When a neutral N vacancy in HfTiN2 in P-6m2 (36-atom cell) is calculated with DFT (PBEsol), the avg. 1NN radial relaxation around the defect (+ outward, − inward) is 0.042 Å and the maximum host-atom displacement is 0.124 Å.

We ran DFT-LDA on a neutral vacancy on the Sc sublattice (VSc) (site 2 of 2) in ordered Sc$_{0.75}$In$_{0.25}$N in #47 (32-atom cell) and found that its avg. 1NN radial relaxation around the defect (+ outward, − inward) is 0.135 Å and its maximum host-atom displacement is 0.141 Å.

When a neutral vacancy on the C sublattice (VC) (site 1 of 2) in ordered Si$_{2.5}$Ge$_{0.5}$C$_{2}$ in #8 (30-atom cell) is calculated with r2SCAN meta-GGA, the avg. 1NN radial relaxation around the defect (+ outward, − inward) is -0.119 Å and the maximum host-atom displacement is 0.512 Å.

When a neutral vacancy on the Ni sublattice (VNi) in PtCuNi in #216 (24-atom cell) is calculated with DFT (PBEsol), the avg. 1NN radial relaxation around the defect (+ outward, − inward) is -0.158 Å and the maximum host-atom displacement is 0.158 Å.

When a neutral vacancy on the O sublattice (VO) (6-fold site) in SrTiO$_{3}$ in #194 (30-atom cell) is calculated with DFT (PBEsol), the avg. 1NN radial relaxation around the defect (+ outward, − inward) is 0.100 Å and the maximum host-atom displacement is 0.353 Å.

We ran DFT (PBE) on a neutral vacancy on the K sublattice (VK) (6-fold site) in K$_{5}$Te$_{3}$ in #87 (32-atom cell) and found that its avg. 1NN radial relaxation around the defect (+ outward, − inward) is -0.124 Å and its maximum host-atom displacement is 0.648 Å.

When a neutral vacancy on the Ti sublattice (VTi) (next to 3 C and 3 N) in Ti$_{4}$C$_{3}$N in #166 (32-atom cell) is calculated with DFT (PBE), the avg. 1NN radial relaxation around the defect (+ outward, − inward) is 0.073 Å and the maximum host-atom displacement is 0.100 Å.

We ran DFT (PBEsol) on a neutral O vacancy in Ag2O in P42/nnm (under +1.5% of biaxial strain in the (001) plane, 24-atom cell) and found that its avg. 1NN radial relaxation around the defect (+ outward, − inward) is -0.356 Å and its maximum host-atom displacement is 0.358 Å.

We ran DFT (PBE) on a neutral Ga-on-P antisite (next to 1 Al and 3 Ga) in GaAlP2 in R3m (28-atom cell) and found that its avg. 1NN radial relaxation around the defect (+ outward, − inward) is 0.091 Å and its maximum host-atom displacement is 0.141 Å.

When a neutral Pt-on-Se antisite (PtSe) in 1T-PtSe$_{2}$ (27-atom cell) is calculated with DFT (PBEsol), the avg. 1NN radial relaxation around the defect (+ outward, − inward) is -0.058 Å and the maximum host-atom displacement is 0.272 Å.

When a neutral vacancy on the Se sublattice (VSe) in PdSeS in #14 (24-atom cell) is calculated with rev-vdW-DF2, the avg. 1NN radial relaxation around the defect (+ outward, − inward) is -0.236 Å and the maximum host-atom displacement is 0.637 Å.

When a neutral vacancy on the Li sublattice (VLi) in LiPd in #187 (36-atom cell) is calculated with DFT (PBEsol), the avg. 1NN radial relaxation around the defect (+ outward, − inward) is -0.047 Å and the maximum host-atom displacement is 0.094 Å.

We ran DFT (PBEsol) on a neutral Cd-on-Te antisite (CdTe) (next to 4 Cd) in Cd$_{4}$MnTe$_{5}$ in #82 (30-atom cell) and found that its avg. 1NN radial relaxation around the defect (+ outward, − inward) is 0.027 Å and its maximum host-atom displacement is 0.191 Å.

We ran DFT (PBE) on a neutral vacancy on the Zn sublattice (VZn) (site 5 of 6) in Zn$_{6}$S$_{5}$Se in #156 (36-atom cell) and found that its avg. 1NN radial relaxation around the defect (+ outward, − inward) is -0.151 Å and its maximum host-atom displacement is 0.185 Å.

We ran DFT (PBEsol) on a neutral vacancy on the O sublattice (VO) (site 2 of 3) in CeOS in #156 (36-atom cell) and found that its avg. 1NN radial relaxation around the defect (+ outward, − inward) is 0.176 Å and its maximum host-atom displacement is 0.436 Å.

We ran PBE+D3(BJ) on a neutral Cl vacancy (site 3 of 4) in HfTiCl8 in P2 (30-atom cell) and found that its avg. 1NN radial relaxation around the defect (+ outward, − inward) is 0.417 Å and its maximum host-atom displacement is 0.474 Å.